| crystal | case | theory | remark | result |
|---|---|---|---|---|
| bare Ru(0001) | reaction Hf(MeCp)2Me2 → C14H19Hf* + H* (by C-H scission; Hf(MeCp)2Me2 = dimethylbis(methylcyclopentadienyl)hafnium) at a full inhibitor layer of butanethiol (bound by BuSH → C4H9S* + ½ H2; 5.7 per nm²), less one molecule per cell,, 1.57 nm² cell | r2SCAN+rVV10 | not checked against measurements | apparent barrier (transition state vs. separated reactants) 1.35 eV; energy barrier with respect to the adsorbed state 2.04 eV; TS energy on the inhibited surface relative to that on the uninhibited surface, each at its best site 4.06 eV; final-state energy with products adsorbed, relative to reactants at infinite separation 0.45 eV |
| a-HfO2 with a surface OH coverage of 6.7 per nm² | reaction O-[C3H9Si]* + ZnEt2 → O-ZnEt* + [C3H9Si]Et (ZnEt2 = diethylzinc) at a full inhibitor layer of (dimethylamino)trimethylsilane (bound by SiMe3(NMe2) + H* → SiC3H9* + C2H7N; 2.5 per nm²), less one molecule per cell,, slab cell with a surface area of 1.19 nm² | rev-vdW-DF2//r2SCAN+rVV10 | not checked against measurements; one patch of a glass that a learned potential made | apparent barrier (transition state vs. separated reactants) 1.41 eV; energy barrier with respect to the adsorbed state 2.13 eV; final-state energy with products adsorbed, relative to reactants at infinite separation -0.15 eV; ΔE, separated reactants → separated products 0.15 eV |
| bare TiN(100) | reaction [C6H5N]H* + NiCp2 → [C6H5N]Ni(C5H5)* + CpH (NiCp2 = bis(cyclopentadienyl)nickel) at a full inhibitor layer of aniline (bound by aniline → C6H6N* + ½ H2; 4.5 per nm²), less one molecule per cell,, 1.78 nm² cell, gas at 10 Pa | transition-state theory on r2SCAN+rVV10 | not checked against measurements; a spectator ligand has slipped on or left its metal; with estimated vibrations | common logarithm of the net per-site reaction rate in s⁻¹ at 150 °C, competition from other reactions ignored -26.2; common logarithm of the net per-site reaction rate in s⁻¹ at 250 °C, competition from other reactions ignored -21.1; common logarithm of the net per-site reaction rate in s⁻¹ at 350 °C, competition from other reactions ignored -17.7 |
| a-SiO2 with a surface OH coverage of 4.1 per nm² | reaction O-H* + RuCpEt(CO)2 → O-Ru(C5H5)(CO)2* + C2H6 (RuCpEt(CO)2 = dicarbonyl(cyclopentadienyl)(ethyl)ruthenium) at a full inhibitor layer of acetic acid (bound by AcOH + OH* → C2H3O2* + H2O; 3.4 per nm²), slab cell with a surface area of 1.45 nm² | ωB97M-V//r2SCAN+rVV10 | not checked against measurements; a higher saddle may lie on the way; a spectator ligand has slipped on or left its metal; an unconfirmed saddle; one patch of a glass that a learned potential made; the slab has a lower form | apparent barrier (transition state vs. separated reactants) 2.68 eV; energy barrier with respect to the adsorbed state 3.47 eV; TS energy on the inhibited surface relative to that on the uninhibited surface, each at its best site 2.62 eV |
| clean W(110) | H2 adsorbed on a full inhibitor layer of 1,3-dimethylimidazol-2-ylidene (bound by IMe → C5H7N2* + ½ H2; 3.4 per nm²), slab cell with a surface area of 1.48 nm² | transition-state theory on r2SCAN+rVV10 | this method missed its lab check on layers' densities and losses | log₁₀ of the Arrhenius prefactor for desorption of the intact molecule, in s⁻¹, at 250 °C 12.2; log10(k_des/s⁻¹) for molecular desorption at 150 °C 12.7; log10(k_des/s⁻¹) for molecular desorption at 250 °C 12.6; log10(k_des/s⁻¹) for molecular desorption at 350 °C 12.5; log10(k_des/s⁻¹) for molecular desorption at 450 °C 12.4 |
| clean Cu(111) | reaction Hf(OiPr)4 → C12H27HfO4* + H* (by C-H scission; Hf(OiPr)4 = tetraisopropoxohafnium) at a full inhibitor layer of aniline (bound by aniline → C6H6N* + ½ H2; 5.4 per nm²), lateral cell area 1.48 nm², under 10 Pa of gas | transition-state theory on optB88-vdW//r2SCAN+rVV10 | not checked against measurements; a higher saddle may lie on the way; a surface atom is drawn up, over an unknown barrier; an unconfirmed saddle; the inhibitors move aside, over an unknown barrier; with estimated vibrations | log k (base 10, k in s⁻¹) for the surface reaction from the adsorbed state at 250 °C -8.7; log10 kr (reverse reaction, kr in s⁻¹) at 250 °C 9.1; base-10 logarithm of the reactive sticking coefficient, 250 °C -19.1 |
| a-Al2O3 with a surface OH coverage of 7.2 per nm² | reaction O-H* + SiCl4 → O-SiCl3* + HCl, slab cell with a surface area of 1.11 nm² | ωB97M-V//r2SCAN+rVV10 | r2SCAN+rVV10 missed its lab check on barriers; a lower path may exist; an adduct forms first, over the path's highest saddle; one patch of a glass that a learned potential made; other bonds change too; the slab has a lower form | transition-state energy (relative to the separated reactants, after an earlier step) -0.77 eV |
| bare cubic TaN(100), distorted | reaction MoCl5 → MoCl4* + Cl* at a full inhibitor layer of butylphosphonic acid (bound by BuPO3H2 → PC4H10O3* + ½ H2; 5.2 per nm²), less one molecule per cell,, 1.54 nm² cell, gas at 10 Pa | transition-state theory on rev-vdW-DF2//r2SCAN+rVV10 | not checked against measurements; each molecule is taken to wait as the bound ion; from a constrained structure, not a true saddle; its electronic state is in doubt; the adsorbed precursor is ionized, so this holds only at about one per cell; the ideal slab's distortion is peculiar to this cell; the product can fall back, so it assumes a further step that takes 1 s; the reference layer relaxed to a lower form; the top may be a constrained point on the way into the layer; with estimated vibrations | common logarithm of the net per-site reaction rate in s⁻¹ at 250 °C, competition from other reactions ignored -4.0; common logarithm of the net per-site reaction rate in s⁻¹ at 400 °C, competition from other reactions ignored -3.9; common logarithm of the net per-site reaction rate in s⁻¹ at 550 °C, competition from other reactions ignored -5.5 |